First-principles data

MgPd$_{4}$Au [Cmmm, no. 65] by r²SCAN -> elastic constant (C11) 194 GPa, elastic constant (C12) 133 GPa, elastic constant (C13) 130 GPa, elastic constant (C22) 194 GPa, elastic constant (C23) 142 GPa, elastic constant (C33) 188 GPa
C$_{10}$H$_{15}$N$_{5}$O$_{2}$ [P$\bar{1}$, no. 2] by r²SCAN+rVV10 -> elastic constant (C11) 22.2 GPa, elastic constant (C12) 6.2 GPa, elastic constant (C13) 11.6 GPa, elastic constant (C22) 24.9 GPa, elastic constant (C23) 7.8 GPa, elastic constant (C33) 21.2 GPa
Cu$_{2}$InTeS$_{2}$ [Cc, no. 9] by r²SCAN -> elastic constant (C44) 12.6 GPa, elastic constant (C55) 19.6 GPa, elastic constant (C66) 24.0 GPa, elastic constant (C15) 9.1 GPa, elastic constant (C25) -8.2 GPa, elastic constant (C35) 2.2 GPa
V4Mo5Cr [P4/mmm] by r²SCAN -> elastic constant (C11) 425 GPa, elastic constant (C12) 158 GPa, elastic constant (C13) 155 GPa, elastic constant (C33) 420 GPa, elastic constant (C44) 55.0 GPa, elastic constant (C66) 59.8 GPa
(C$_{4}$H$_{10}$N$_{2}$)(C$_{6}$H$_{6}$O$_{2}$) [P$\bar{1}$, no. 2] by r²SCAN+rVV10 -> elastic constant (C11) 28.4 GPa, elastic constant (C12) 14.2 GPa, elastic constant (C13) 16.3 GPa, elastic constant (C22) 31.8 GPa, elastic constant (C23) 13.2 GPa, elastic constant (C33) 27.1 GPa
Ca$_{3}$Mn$_{2}$O$_{6}$ [I4/mmm, no. 139] by r²SCAN+U -> elastic constant (C11) 291 GPa, elastic constant (C12) 117 GPa, elastic constant (C13) 64.4 GPa, elastic constant (C33) 203 GPa, elastic constant (C44) 67.9 GPa, elastic constant (C66) 105 GPa
Mn$_{2}$Ni$_{9}$Pd [P4/mmm, no. 123] by r²SCAN -> elastic constant (C11) 268 GPa, elastic constant (C12) 160 GPa, elastic constant (C13) 155 GPa, elastic constant (C33) 269 GPa, elastic constant (C44) 131 GPa, elastic constant (C66) 139 GPa
Ag$_{2}$PbP$_{2}$O$_{7}$ [P$\bar{1}$, no. 2] by r²SCAN -> elastic constant (C44) 8.2 GPa, elastic constant (C55) 11.1 GPa, elastic constant (C66) 16.5 GPa, elastic constant (C14) 9.4 GPa, elastic constant (C15) 1.8 GPa, elastic constant (C16) -3.1 GPa